DFT results

crystal	case	functional	remark	E_seg relative to a substitutional site in bulk Cu (negative if bound) [eV]
Ni segregated at the Σ9 (221)[1-10] symmetric tilt grain boundary in fcc Cu	substituting for Cu 0.5 Å from the boundary plane, one solute atom per 0.77 nm²	DFT-r2SCAN	this method missed its lab check	0.10
aluminum at the coincidence-lattice interface of copper (111) with the titanium-terminated (111) face of TiN	substituting for Cu 1.1 Å from the interface plane, one solute atom per 0.66 nm², matched at 4:3 surface cells, rotated by 30°, TiN strained by -2.4% and -2.4%	DFT-r2SCAN	not checked against measurements; an idealized interface, with no sites tried inside the TiN	-0.16